WTi4C4N (R-3m, #166) by r²SCAN → colour CIELAB (L*) 65, colour CIELAB (a*) 3, colour CIELAB (b*) -5, colour CIELAB (C*) 6
AuRh2Sc3 (P4/mmm, #123) by r²SCAN → colour CIELAB (L*) 71, colour CIELAB (a*) 8, colour CIELAB (b*) 18, colour CIELAB (C*) 20
RhCaB4 (Cmmm, #65) by r²SCAN → colour CIELAB (L*) 72, colour CIELAB (a*) -1, colour CIELAB (b*) 2, colour CIELAB (C*) 2
SnHf4C3 (P63/mmc, #194) by r²SCAN → colour CIELAB (L*) 76, colour CIELAB (a*) 1, colour CIELAB (b*) 3, colour CIELAB (C*) 3
Ca2InGa (Fm-3m) by r²SCAN → colour CIELAB (L*) 83, colour CIELAB (a*) 9, colour CIELAB (b*) 8, colour CIELAB (C*) 12
Al6NbHf (P4/mmm, #123) by r²SCAN → colour CIELAB (L*) 77, colour CIELAB (a*) -1, colour CIELAB (b*) -3, colour CIELAB (C*) 3
Hf2NbTe2 (I4/mmm) by r2SCAN+rVV10 → colour CIELAB (L*) 70, colour CIELAB (a*) -1, colour CIELAB (b*) -1, colour CIELAB (C*) 1
Sr2Au5Sn2 (C2/m) by r²SCAN → colour CIELAB (L*) 80, colour CIELAB (a*) 2, colour CIELAB (b*) 3, colour CIELAB (C*) 3
BiSn3Nb12 (Pmmm, #47) by r²SCAN → colour CIELAB (L*) 79, colour CIELAB (a*) 1, colour CIELAB (b*) 1, colour CIELAB (C*) 1
Sc4CS (Imma, #74) by r²SCAN → colour CIELAB (L*) 69, colour CIELAB (a*) 0.00, colour CIELAB (b*) 8, colour CIELAB (C*) 8
Y2CTe (R-3m) by r²SCAN → colour CIELAB (L*) 67, colour CIELAB (a*) -5, colour CIELAB (b*) 12, colour CIELAB (C*) 13
Pd2Ni2Ti3P4 (Pm, #6) by r²SCAN → colour CIELAB (L*) 77, colour CIELAB (a*) 0.00, colour CIELAB (b*) 1, colour CIELAB (C*) 1
AlNbZr2 (Cmcm, #63) by r²SCAN → colour CIELAB (L*) 78, colour CIELAB (a*) 0.00, colour CIELAB (b*) -1, colour CIELAB (C*) 1
CaRhIn2 (Cmcm) by r²SCAN → colour CIELAB (L*) 76, colour CIELAB (a*) 3, colour CIELAB (b*) 4, colour CIELAB (C*) 5
InTaRu2 (P4/mmm, #123) by r²SCAN → colour CIELAB (L*) 79, colour CIELAB (a*) -3, colour CIELAB (b*) -1, colour CIELAB (C*) 3
Ir6FeMn (P4/mmm, #123) by r²SCAN → colour CIELAB (L*) 87, colour CIELAB (a*) 0.00, colour CIELAB (b*) -1, colour CIELAB (C*) 1
Al2Zn2AgCa (P-3m1, #164) by r²SCAN → colour CIELAB (L*) 85, colour CIELAB (a*) -1, colour CIELAB (b*) 8, colour CIELAB (C*) 8
Ca2Ag3Al4Sn (P-4m2) by r²SCAN → colour CIELAB (L*) 79, colour CIELAB (a*) 1, colour CIELAB (b*) -2, colour CIELAB (C*) 2
Ru4MnZr5 (P4/mmm, #123) by r²SCAN → colour CIELAB (L*) 77, colour CIELAB (a*) 0.00, colour CIELAB (b*) 4, colour CIELAB (C*) 4
RhMgGe (I4/mmm, #139) by r²SCAN → colour CIELAB (L*) 74, colour CIELAB (a*) 5, colour CIELAB (b*) -3, colour CIELAB (C*) 6
Al2Ga2Ca (I4/mmm, #139) by r²SCAN → colour CIELAB (L*) 82, colour CIELAB (a*) -6, colour CIELAB (b*) 1, colour CIELAB (C*) 6
SnRuZr (P-62m, #189) by r²SCAN → colour CIELAB (L*) 78, colour CIELAB (a*) 0.00, colour CIELAB (b*) 0.00, colour CIELAB (C*) 1
Bi4Sn4Ba3 (Immm, #71) by r2SCAN+rVV10 → colour CIELAB (L*) 78, colour CIELAB (a*) 0.00, colour CIELAB (b*) 1, colour CIELAB (C*) 1
Ti4PdAl (P4/mmm) by r²SCAN → colour CIELAB (L*) 82, colour CIELAB (a*) -2, colour CIELAB (b*) 7, colour CIELAB (C*) 8